DFT results

## non-crystalline HfO$_{2}$ on top of a single MoS$_{2}$ monolayer, Hf atom (bonded to 5 O at 1.95 to 2.24 Å and 1 F at 2.18 Å; bonded to the added F; 2.3 Å into the amorphous HfO2 from the interface) at an O vacancy with added F (charge +1; 1.0 Å into the amorphous HfO2 from the interface) in a stack
HSE06 on HSE06+D3(BJ) geometries results
remark: one small model of the interface
ground-state intrinsic atomic orbital (IAO) charge on the hafnium atom: 1.51 e

## La-doped HfO2/SiO2 on Si(001), Hf atom (bonded to 6 O at 1.95 to 2.75 Å; 0.3 Å into the amorphous SiO2 from the SiO2/HfO2 interface nearest the channel's upper face) in a stack
HSE06 results
remark: one small model of the interface
ground-state intrinsic atomic orbital (IAO) charge on the hafnium atom: 1.61 e

## HfO$_{2}$ film on the Si(001) substrate, Hf atom (bonded to 5 O at 1.98 to 2.19 Å; 2.1 Å from the defect's centre; 3.0 Å into the amorphous HfO2 from the interface) at an O vacancy (charge +1; spin moment 1 μB; 3.2 Å into the amorphous HfO2 from the interface) in a stack
HSE06 results
remark: one small model of the interface
ground-state intrinsic atomic orbital (IAO) charge on the hafnium atom: 1.41 e

## all-amorphous HfO$_{2}$-on-InGaZnO$_{4}$ stack, Hf atom (bonded to 6 O at 2.03 to 2.19 Å; 3.4 Å from the defect's centre; 0.1 Å into the amorphous InGaZnO4 from the interface) at an O vacancy with added H (charge +3; 2.7 Å into the amorphous HfO2 from the interface) in a stack
HSE06 results
remark: one small model of the interface; includes a wider rearrangement of the stack; atoms move off their sites; the passivant doesn't stay bonded at the defect
ground-state intrinsic atomic orbital (IAO) charge on the hafnium atom: 1.60 e